DFT results

Compound; Symmetry; Case; Method; Mean density of states in a window of roughly ±0.4 eV centred on E_F [states/eV per atom]; Spin polarisation in the vicinity of the Fermi level [%]; Total spin moment m_s of the cell [μ_B]; Largest single-site spin moment (m_max) [μ_B]
UAs; Fm-3m; Si substituting for As, 1 in 16; DFT (PBEsol); 2.840; 71.26; 35.19; 1.865